First-principles data

With HSEsol, we obtain for Cs4Zn2TeS3 [Pmc21] a ΔEf of -1.15 eV atom⁻¹. Calculations on triclinic KLiP₂S₆ [P1] with r2SCAN+rVV10 yield a crystal density of 2.21 g cm⁻³, an energy above the convex hull of competing phases of 3 meV atom⁻¹ and a cohesive energy Ec of 3.54 eV atom⁻¹. With r²SCAN, we obtain for CeCo2Al6 [P4/mmm] a net spin moment of 0.05 Bohr magnetons per atom. With r2SCAN+rVV10, we obtain for monoclinic Cr₂O₅Ti [Cc] a spin polarisation of the current along its most favourable direction of 0.0 %, a maximum altermagnetic splitting ΔE_max of 0.00 eV, an average altermagnetic (AM) splitting of opposite-spin bands of 0.000 eV and a stabilization energy of the best altermagnetic state over the best non-altermagnetic state of -6.4 meV per magnetic atom. Calculations on tetragonal MnH₂ (manganese(II) hydride) [P4₁2₁2] with r²SCAN yield a largest atom-resolved magnetic moment of 3.41 μB, a magnetisation μ0M of 0.00 T and a ferromagnetic stabilization energy relative to the lowest competing magnetic order of -30 meV per magnetic atom. With PBE, we obtain for trigonal Ga₂HfNi₃ [P3̄m1] a net spin moment of 0.00 Bohr magnetons per atom. With r2SCAN+U+rVV10, we obtain for tetragonal Cl₆CrGeRb₂ [I4/mmm] a crystal density of 3.19 g cm⁻³ and an energy above the convex hull of competing phases of 82 meV atom⁻¹. Calculations on Li2CdAl2Te5 [C2] with HSEsol yield a volume per atom of 30.0 Å^3/atom. Calculations on Rb2HgPdF6 [P21/c] with r²SCAN yield a ΔEf of -2.14 eV atom⁻¹. Calculations on triclinic AgF₁₂Ta₂ [P1̄] with r2SCAN+rVV10 yield a calculated minimum direct band gap of 1.27 eV. With r2SCAN+rVV10, we obtain for half-Heusler NiSbSc a shear modulus of 76 GPa and a Young's modulus (Y) of 188 GPa. With PBE, we obtain for YAlF6 [Fm-3m] (no spin) a ΔEf of -3.83 eV atom⁻¹. With r2SCAN+U, we obtain for monoclinic CoF₆Ni [P2₁/c] a crystal density of 4.29 g cm⁻³ and an energy above the convex hull of competing phases of 18 meV atom⁻¹. With r2SCAN+U, we obtain for VTcF6 [P312] a net spin moment of 0.00 Bohr magnetons per atom. Calculations on orthorhombic Ba₃CuO₅Sr [Cmcm] with r²SCAN yield an energy above the convex hull of competing phases of 36 meV atom⁻¹. With r²SCAN, we obtain for Zr2Co3Sn [P-3m1] a net spin moment of 0.50 Bohr magnetons per atom. Calculations on tetragonal Li₄N₂Sr [P4₂/mnm] with r²SCAN yield a volume per atom of 11.4 Å^3/atom. Calculations on rhombohedral FeHg₂O₅Sr₂ [R3̄m] with r2SCAN+U yield a ΔEf of -1.84 eV atom⁻¹. Calculations on W3CrSi8 [P4/mmm] with r²SCAN yield a shear modulus of 199.9 GPa and a Young's modulus (Y) of 464 GPa. Calculations on tetragonal Cs₂F₆NiPd [P4/mmm] with r2SCAN+U yield a calculated band gap of 1.90 eV. With r2SCAN fit to orders, mean field, we obtain for monoclinic Cr₅RbSe₄Te₄ [C2/m] a mean-field Curie temperature from energy mapping of 343 K. Calculations on AcCl2F [P63/mmc] with rev-vdW-DF2 yield a ΔEf of -3.23 eV atom⁻¹. With r²SCAN, we obtain for Na3As-type trilithium phosphide a crystal density of 1.47 g cm⁻³, an energy above the convex hull of competing phases of -126 meV atom⁻¹ and a cohesive energy Ec of 2.83 eV atom⁻¹. In experiments on it, the density is 1.43 g/cm³ (Na3As type, 298 K). Calculations on triclinic F₂Li₂MnO₄S [P1̄] with r2SCAN+U yield a ΔEf of -2.36 eV atom⁻¹. Calculations on tetragonal IrSi₃Sr [I4mm] with r²SCAN yield a volume per atom of 18.2 Å^3/atom. With r²SCAN, we obtain for rhombohedral BeLi₄N₂ [R3̄m] a bulk modulus K of 73 GPa. Calculations on hexagonal SSiV₂ [P6̄m2] with PBE yield a crystal density of 5.01 g cm⁻³, an energy above the convex hull of competing phases of 132 meV atom⁻¹, a cohesive energy Ec of 5.23 eV atom⁻¹ and a DOS at EF of 0.73 per eV per atom. With HSE06, we obtain for hexagonal K₂Pt [P6₃/mmc] a calculated minimum direct band gap of 1.96 eV. Calculations on tetragonal AgGaTe₂ (silver gallium ditelluride) [I4̄2d] with HSE06 with spin-orbit coupling yield a calculated band gap of 1.02 eV. In experiments on it, the band gap is 1.32 eV (chalcopyrite, 300 K). With r²SCAN, we obtain for monoclinic LuO₄Sb [P2/c] a crystal density of 8.03 g cm⁻³, an energy above the convex hull of competing phases of 18 meV atom⁻¹ and a cohesive energy Ec of 5.62 eV atom⁻¹. With r²SCAN, we obtain for Ti2Rh6B [Fm-3m] a net spin moment of 0.00 Bohr magnetons per atom. Calculations on half-Heusler IrSnTa with HSE06 yield a volume per atom of 19.6 Å^3/atom.